First-principles data

We ran r2SCAN+U on triclinic ZnMnSiO5 (P-1, triclinic) and found that its max. atomic-sphere spin moment m_s is 2.57 μB. We ran r2SCAN+SOC on rhombohedral Li8CeSe6 (R-3, rhombohedral) and found that its VB spin splitting is 0.00 meV, its spin-splitting parameter α of the valence band is 0.00 eV Å, its conduction band spin-splitting energy is 0.00 meV and its conduction-band spin-splitting coefficient α is 0.00 eV Å. We ran r2SCAN on MgPd8 (I4/mmm) and found that its width of the photon-energy range with hyperbolic dispersion is 0.00 eV and its mean imaginary part of the interband dielectric function from 800 to 2500 nm is 44. We ran r2SCAN on cubic Tm5Mg24 (I-43m, cubic) and found that its real part ε_1 of the complex permittivity for 633 nm light is -19 and its imaginary permittivity ε″ at 633 nm is 16. When monoclinic ZrSeS (P21/m, monoclinic) is calculated with r2SCAN+rVV10, the conduction-band mass along the layers is 0.57 m_0, the density of states effective mass for electrons is 1.5 m_0, the conduction band effective density of states N_c at 300 K is 4.7e+19 cm⁻³, the energy difference between the first and second conduction bands is 0.00 eV, the m_h* is 0.72 m_0 and the in-plane hole effective mass is 2.3 m_0. We ran r2SCAN+rVV10 on monoclinic C19H13BrO2 (P21, monoclinic) and found that its average partial charge on carbon by Bader partitioning is 0.08 e, its average partial charge on hydrogen by Bader partitioning is 0.07 e, its average partial charge on oxygen by Bader partitioning is -1.17 e and its average partial charge on bromine by Bader partitioning is -0.14 e. When Lu5As2O10Cl (C2/m) is calculated with r2SCAN, the average partial charge on lutetium by Bader partitioning is 2.23 e, the average partial charge on arsenic by Bader partitioning is 1.74 e, the average partial charge on oxygen by Bader partitioning is -1.38 e and the average partial charge on chlorine by Bader partitioning is -0.79 e. We ran r2SCAN on cubic TiCuAgZn (F-43m, cubic) and found that its average Bader volume of Ti is 10.6 Å^3, its average Bader volume of Cu is 15.4 Å^3, its average Bader volume of Ag is 18.9 Å^3 and its average Bader volume of Zn is 13.7 Å^3.